{"compound": "barium iron oxide Ba3Fe2O6", "space_group": "I4/mmm, #139", "method": "r2SCAN+rVV10", "bulk modulus [GPa]": 109}